DFT results

| Compound | Symmetry | System | Functional | Workfunction [eV] |
|---|---|---|---|---|
| NiSeS | Imma | (110) surface, no spin | r2SCAN | 5.0 |
| WSi | P4/mmm | (104) surface | r2SCAN | 4.7 |
| tantalum digermanide (TaGe2) | P6222 | (0001)-oriented surface | r2SCAN | 4.4 |
| Hf3Au2C2 | R-3m | (0001)-oriented surface | r2SCAN | 3.4 |
| HfFeSi2 | Pbam | (110)-oriented surface | r2SCAN | 4.0 |
| Zr3AlGe2Si3 | Fdd2 | (100)-oriented surface | r2SCAN | 3.4 |
| Zr2In | P63/mmc | (10-12)-oriented surface | r2SCAN | 3.8 |
| Ca3GaO | Pm-3m | (110)-oriented surface | PBEsol | 2.4 |
| MgPtGe | P-62m | (30-32)-oriented surface | PBEsol | 4.1 |
| ordered Ta0.5Nb0.5C | P63/mmc | (10-12)-oriented surface | r2SCAN | 4.2 |
| BaGe3 | P63/mmc | (10-12)-oriented surface | r2SCAN+rVV10 | 3.6 |
| TiNiSi-type MnCoGe | - | (100)-oriented surface | r2SCAN | 4.0 |
| Ta4GaPb2 | I4/mmm | (001)-oriented surface | r2SCAN | 4.2 |
| PtGa | P63/mmc | (10-10)-oriented surface | r2SCAN | 4.5 |
| PtIn | C2/m | (010)-oriented surface | r2SCAN | 4.6 |
| Pb2BiTe4 | C2/m | (001)-oriented surface | r2SCAN+rVV10 | 5.7 |